rev-vdW-DF2 predicts that isolated Pt adatom on an unsupported 1T-ZrS2 monolayer (remark: not checked against measurements) has a binding energy of the free neutral atom to the sheet (positive if bound) of 4.96 eV. DFT-r2SCAN predicts that an O atom (bonded to 1 In and 3 Zn; 3.31 Å from the defect) at interstitial H (charge +1; as a hydroxyl; nearest metals Ga at 2.4 Å, In at 2.5 Å, Zn at 2.6 Å, Zn at 2.7 Å and In at 3.2 Å) in amorphous In-Ga-Zn oxide (In:Ga:Zn = 2:1:3) (remark: not checked against measurements; a learned potential made the glass; includes a lasting rearrangement of the glass; without the cell's charged background, about 0.2 eV higher per unit of positive charge; with the core hole its sign may differ) has an initial-state O 1s binding-energy shift (relative to its element's mean in the defect-free film) of 0.74 eV and an initial-state O 1s binding-energy shift (relative to the same atom without the defect) of 0.27 eV.